[vdW-DF2] MnTiW2 [P4/nmm]: density of states within about 0.4 eV of the Fermi level = 0.675 states/eV per atom
[PET-OMat-S (machine-learned potential)] CaGe2 [P-3m1], Hf_Ca (7-fold site), 1 of 12 replaced: substitution energy = 1.77 eV
[HISS] P2Rh3 [C222], Bi_P, 1 of 12 replaced: density of states within about 0.4 eV of the Fermi level = 0.245 states/eV per atom
[GGA-PBEsol] CuPtSb [Cmce], (110)-oriented surface, 9.8-Å-thick slab: density of states within about 0.2 eV of the Fermi level = 0.434 states/eV per atom
[r2SCAN+D3(BJ)] MoSSe [R3m], sheet, 4-layer (remark: doubtful): mean electron mass = 0.48 m_e
[GGA-PBEsol] Ca3Pd4Sn2 [C2/m], (010) surface, 9.0 Å film: work function = 3.97 eV
[LDA] MoTlOCl4, P substituting for O in a sheet, 1 in 4: electron affinity = 5.90 eV
[HSE] ordered SrPb2Te0.5Se2.5 [C2]: energy of formation = -1.12 eV/atom
[r2SCAN+rVV10] TiS3 [P21/m], Fe substituting for Ti, 1 in 8: lattice constant a = 5.046 Å, lattice constant b = 3.365 Å, lattice constant c = 8.840 Å, mean distance from the doped site to its 8 nearest neighbours = 2.451 Å, change in volume per atom = 0.159 %
[GAM] Bi4O7 [P-1] (remark: doubtful: it includes the strain energy of another functional's geometry): energy of formation = -1.03 eV/atom
[rVV10] monoclinic As2Te3: calculated widest gap near the Fermi level = 0.362 eV, calculated gap between filled and empty levels = 0.362 eV; vs expt.: band gap 1.0 eV (298 K)
[GGA-PBEsol] NNi3 [P6322], (11-20)-oriented surface, 6.8-Å-thick slab: work function = 4.68 eV
[r2SCAN+SOC] BIr [P-6m2], (11-20)-oriented surface, 10.6-Å-thick slab: density of states within about 0.2 eV of the Fermi level = 0.440 states/eV per atom
[LDA] Ga2SY2 [C2/m]: density of states within about 0.4 eV of the Fermi level = 0.244 states/eV per atom
[r²SCAN] Se4V3 [C2/m], (010)-oriented surface, 6.7-Å-thick slab (remark: not the ground state): largest spin moment on one atom = 2.408 μB
[GGA-PBEsol] Hf4RuZn3 [P4/mmm]: bulk modulus = 144 GPa
[rVV10] Br2CY2 [R-3m], sheet, 3-layer: cleavage energy = 0.32 J/m2
[GGA-PBEsol] InPd3 [Pm-3m], Cu_Pd, 1 of 24 replaced: substitution energy = 0.11 eV
[PET-OMat-S (machine-learned potential)] Y3RhGa3Si2 [P-62m], (10-10) surface, 5.9 Å film: surface energy = 1.14 J/m2
[PET-OMat-S (machine-learned potential)] FeNiZn2 [P4/mmm]: elastic constant C44 = 93.10 GPa, Poisson's ratio (Hill average) = 0.301, longitudinal speed of sound in a polycrystal = 5.107 km/s, transverse speed of sound in a polycrystal = 2.726 km/s, elastic Debye temperature = 392.1 K
[HSE03] RuCoNi [I4mm], (100) surface, 10.2 Å film (remark: doubtful: it includes the strain energy of another functional's geometry): surface energy = 2.13 J/m2
[LDA] F5Pd [C2/c], H_i^{×}, 36-site supercell: density of states within about 0.4 eV of the Fermi level = 0.818 states/eV per atom
[HSE] Br4CaRb2 [C2/m], (010)-oriented surface, 10.8-Å-thick slab: electron affinity = 1.96 eV
[SG4] GeSbY2 [Cmcm], (001)-oriented surface, 8.2-Å-thick slab (remark: doubtful: it includes the strain energy of another functional's geometry): surface energy = 1.19 J/m2